{"compound": "ordered Sr0.5Ca0.5TiO3", "space_group": "P4/mmm", "method": "r2SCAN meta-GGA", "calculated E_g [eV]": 2.30}
{"compound": "cubic perovskite ZnKF3", "space_group": "Pm-3m", "method": "DFT (PBE)", "calculated E_g [eV]": 3.71}